HSE06-D3(BJ)//r2SCAN+rVV10 run on (2×1) Si0.5Ge0.5(100) with one hydrogen atom chemisorbed on each atom of the surface dimers, etch step (*Ge)2(*SiH)Ge• + F2(g) → (*Ge)2(*SiH)GeF + F(g) (the dangling bond taking F from F2), 1.22 nm² slab model (remark: its k-points omit Γ, so the gap may be too wide; one random arrangement of the alloy) finished: calculated gap of the thin slab with its surface states (before the step) = 1.24 eV, highest occupied level of the slab (before the step, relative to vacuum) = -5.15 eV, lowest unoccupied level of the slab (before the step, relative to vacuum) = -3.92 eV
LAK on r2SCAN geometries run on cubic In2O3 (space group Ia-3) in which Se replaces 1.04% of the O atoms (4.8×10²⁰ cm⁻³), neutral dopants in a periodic supercell, undoped r2SCAN lattice parameters, without SOC (remark: not checked against measurements) finished: band velocity relative to the undoped band's (corrected for the array's band folding, conduction band, at the level that one electron per dopant would reach) = 1, spectral weight kept by the unfolded band (conduction band, at the level that one electron per dopant would reach) = 98 %, share of the band on Se (conduction band, at the level that one electron per dopant would reach) = 0.7 %, share of the band on the replaced atom before doping (conduction band, at the level that one electron per dopant would reach) = 0.4 %